Simulation summary

Within rev-vdW-DF2 with spin-orbit coupling, a 5-layer stack of BN in Ab Ca Bc Ca Ab stacking (site order: bottom to top, uppercase = anion) (remark: not checked against measurements) is found to have a vacuum-aligned VBM at K (upper-side vacuum) of -5.813 eV, a VBM weight on layer 1 from the bottom of 0.00 %, a VBM weight on layer 2 from the bottom of 0.00 %, a VBM weight on layer 3 from the bottom of 100 %, a VBM weight on layer 4 from the bottom of 0.00 % and a VBM weight on layer 5 from the bottom of 0.00 %.